Computed values

crystal, theory, remark, rate per path of hopping on the terrace (25 °C) [s⁻¹], rate per path of hopping on the terrace (100 °C) [s⁻¹], rate per path of hopping on the terrace (250 °C) [s⁻¹], rate per path of hopping on the terrace (400 °C) [s⁻¹]
a single Sb adatom at an A step (with a square microfacet) of Os(0001), transition-state theory on RPBE with r2SCAN+rVV10's prefactor, the same calculation in r2SCAN+rVV10 missed its lab check on barriers, 4.7e+08, 2.5e+09, 1.7e+10, 4.9e+10